According to HSE06 on r2SCAN geometries, an In atom (bonded to 6 O; to 5 O without the defect; 3.82 Å from the defect) at interstitial H (charge -1; as a hydroxyl; nearest metals In at 2.6 Å, Zn at 2.6 Å, Zn at 2.6 Å, In at 2.7 Å and In at 2.8 Å) in amorphous In-Ga-Zn-O (In:Ga:Zn = 2:1:2) (remark: such values missed their lab check, which had only other elements; a learned potential made the glass; it may ionize in a larger cell; metals trap two of the electrons, and in HSE06 such forms are almost never as stable as charge +1) has a C_Q (e²qQ/h) of ¹¹⁵In of 252 MHz.